Calculations on a (100) film of CaAu2GaAl (about 8 Å thick, with Zn for the outermost Al) with r2SCAN yield a vacuum work function of 3.74 eV.
With r²SCAN-L, we obtain for a sheet of BiTeSe4 (P-1) (1 layer) a vacuum work function of 5.84 eV.
Calculations on a sheet of Hf3TaS2Se6 (P2/m) (2 layers) with r²SCAN+D3(BJ) yield a vacuum work function of 5.04 eV.
With r2SCAN, we obtain for the (10-10) Nb2CoNi3 surface (P63/mmc) (12.3 Å film) (remark: doubtful) a vacuum work function of 4.29 eV.